Computed values

Q: What does PBE give for SnGeO4 in #14?
A: The calculated lowest direct bandgap is 0.428 eV.